First-principles data

Within PBEsol, Co3Fe2MnP3 in Amm2, orthorhombic is found to have an average distance from Fe to its 11 nearest neighbors of 2.515 angstrom.